First-principles data

When ScLuTe₂BrCl in Pmm2 (biaxially strained by -3% in the (001) plane) is calculated with vdW-DF-cx, the theoretical minimum vertical band gap is 0.501 eV.
We ran r²SCAN on NbLaSr₂O₆ in C2/m and found that its formation enthalpy is -3.28 eV per atom.
When BaPbF4 in P4/mmm is calculated with MS1, the mean atomic volume is 18.8 Å³/atom.
We ran AM05 on Rh₂Re in Cmcm and found that its formation enthalpy is -0.20 eV per atom.